[r2SCAN meta-GGA] SrIrO3 (space group R-3): formation energy per atom = -1.7 eV atom⁻¹
[r2SCAN meta-GGA] SrLu2H4O2 (space group P-3m1): formation energy per atom = -1.8 eV atom⁻¹
[r2SCAN meta-GGA] Ag3SF2 (space group Immm): formation energy per atom = -0.8 eV atom⁻¹
[r2SCAN+rVV10] TaNb2Ga2 (space group P4/mbm): formation energy per atom = -0.5 eV atom⁻¹
[r2SCAN+rVV10] TlCa2SbO6 (space group P21/c): formation energy per atom = -2.2 eV atom⁻¹
[r2SCAN+U] Sr2AgCu2V3O12 (space group Fddd): formation energy per atom = -2.2 eV atom⁻¹
[r2SCAN meta-GGA] Pd5Cu2In2 (space group Cmmm): formation energy per atom = -0.4 eV atom⁻¹
[r2SCAN+rVV10] PbPoTe (space group Fmmm): formation energy per atom = -0.2 eV atom⁻¹
[r2SCAN meta-GGA] CaSc4B4ON2 (space group P3m1): formation energy per atom = -1.7 eV atom⁻¹
[r2SCAN+rVV10] KGeSb (space group R3m): formation energy per atom = -0.3 eV atom⁻¹
[r2SCAN+rVV10] Rb2NaSbSeS3 (space group Cm): formation energy per atom = -1.0 eV atom⁻¹
[r2SCAN meta-GGA] KU2S6 (space group R32): formation energy per atom = -1.4 eV atom⁻¹
[r2SCAN meta-GGA] SiO2 (space group P6/mcc): formation energy per atom = -3.0 eV atom⁻¹ [lab value: SiO2 (amorphous, glass): formation enthalpy -903.49 kJ/mol]
[r2SCAN meta-GGA] EuNiIn4 (space group Cmcm): formation energy per atom = -0.4 eV atom⁻¹
[r2SCAN+U] La2NiO4 (space group P42/ncm): formation energy per atom = -3.0 eV atom⁻¹
[r2SCAN meta-GGA] LiCu2GaS4 (space group I-4): formation energy per atom = -0.7 eV atom⁻¹
[r2SCAN meta-GGA] Co2Al9 (space group P21/c): formation energy per atom = -0.3 eV atom⁻¹ [lab value: formation enthalpy -330 kJ/mol]
[r2SCAN meta-GGA] NbSbO4 (space group Pna21): formation energy per atom = -2.3 eV atom⁻¹
[r2SCAN+U] Mn5Ti3Ge2O20 (space group P2/c): formation energy per atom = -2.3 eV atom⁻¹
[r2SCAN+rVV10] RhH3 (space group P-3m1): formation energy per atom = 0.1 eV atom⁻¹
[optB86b-vdW] LiThSb2 (space group I4/mmm): formation energy per atom = -0.8 eV atom⁻¹
[r2SCAN meta-GGA] ordered Sr4BeGe0.5Si2.5B2O14 (space group P2): formation energy per atom = -3.0 eV atom⁻¹
[r2SCAN meta-GGA] Ni3PtZn4 (space group P4/mmm): formation energy per atom = -0.3 eV atom⁻¹
[r2SCAN meta-GGA] Ta3B8 (space group Fmmm): formation energy per atom = -0.6 eV atom⁻¹